First-principles data

Calculations on Y2LuCrO (P4/mmm) (at 15 GPa) with TASK yield a density of states N(E) averaged over approximately EF ± 0.2 eV of 0.637 states/eV per atom, a spin polarization near the Fermi level of -7.68 % and a maximum local spin moment of 4.062 μ_B.
Calculations on MgYInCu (F-43m) (lattice fixed to that of MgYAgCu) with DFT (LDA) yield a density of states N(E) averaged over approximately EF ± 0.2 eV of 0.331 states/eV per atom and an average vF of 7.603 10⁵ m/s.
Calculations on ScAgCuIn (F-43m) with r2SCAN+SOC yield a density of states N(E) averaged over approximately EF ± 0.2 eV of 0.359 states/eV per atom and an average vF of 6.200 10⁵ m/s.
Calculations on ZrNiCuSi2 (I-4m2) with TM yield a density of states N(E) averaged over approximately EF ± 0.2 eV of 0.272 states/eV per atom.
With DFT (LDA), we obtain for Al₂In₂N₂PAs (Pmm2) (biaxially strained by +2% in the (100) plane) a density of states N(E) averaged over approximately EF ± 0.2 eV of 0.154 states/eV per atom, an energy difference ΔE with respect to the unstrained lattice of 6.144 meV atom⁻¹ and a ⟨σ∥⟩ (tension positive) of 2.951 GPa.
With DFT-PBEsol, we obtain for CsRb3Cu2O4 (Amm2) a density of states N(E) averaged over approximately EF ± 0.2 eV of 0.769 states/eV per atom, a spin polarization near the Fermi level of -99.53 % and a maximum local spin moment of 0.376 μ_B.
With vdW-DF-cx, we obtain for Ag₅Sn (R32) (biaxially strained by +2.4% in the (10-10) plane) a density of states N(E) averaged over approximately EF ± 0.2 eV of 0.262 states/eV per atom, an energy difference ΔE with respect to the unstrained lattice of 8.444 meV atom⁻¹ and a ⟨σ∥⟩ (tension positive) of 3.133 GPa.
Calculations on LaAlGe (P6/mmm) with DFT-HSE06 yield a density of states N(E) averaged over approximately EF ± 0.2 eV of 0.249 states/eV per atom.
Calculations on BaPdSiGe₂ (I4mm) with TASK yield a density of states N(E) averaged over approximately EF ± 0.2 eV of 0.357 states/eV per atom.
With DFT-PBEsol, we obtain for MgYFe₄ (F-43m) a density of states N(E) averaged over approximately EF ± 0.2 eV of 1.176 states/eV per atom, a spin polarization near the Fermi level of -14.16 %, a Hill shear modulus of 65.74 GPa, a VRH Young's modulus of 163.3 GPa, a C11 of 178.1 GPa and a C12 of 69.18 GPa.
With r2SCAN+rVV10, we obtain for NiRu (Pm-3m) (lattice fixed to that of NiMn) a density of states N(E) averaged over approximately EF ± 0.2 eV of 1.111 states/eV per atom, an average vF of 4.531 10⁵ m/s and a maximum local spin moment of 0.000 μ_B.
With r2SCAN+rVV10, we obtain for MoPt2-type VNi₂ a density of states N(E) averaged over approximately EF ± 0.2 eV of 0.804 states/eV per atom, an average vF of 3.679 10⁵ m/s, a direction-averaged ωp of 5.479 eV and a mean ρ0 × λ over crystal directions of 6.816 10⁻¹⁶ Ω m².